{"compound": "SiGe (F-43m) with Ga on 0.926% of the Si sites (2.2×10²⁰ cm⁻³)", "system": "ordered alloy, periodic array of neutral dopants, at the undoped r2SCAN lattice, no spin-orbit coupling", "method": "TASK on r²SCAN geometries", "remark": "the same calculation in HSE06 missed its lab check", "hole optical effective mass [mₑ]": 0.267, "unscreened plasma energy ħω_p [eV]": 1.06}
{"compound": "gaseous WFCl3", "system": "name: trichlorofluorotungsten", "method": "binary-encounter-Bethe (BEB) theory on Hartree-Fock orbitals with an ωB97M-V threshold", "remark": "not checked against measurements; Hartree-Fock's electronic state may differ from DFT's", "maximum total EI cross section [Å²]": 13.8, "electron impact energy at maximum σ_ion [eV]": 78}